Calculated properties

Task: estimate the LAK result for HfTiPd₄ (Cmmm, No. 65) (remark: doubtful: it includes the strain energy of another functional's geometry).
Answer: TiPd₂–HfPd₂ mixing energy (I4/mmm endmembers as reference) 10.78 meV/atom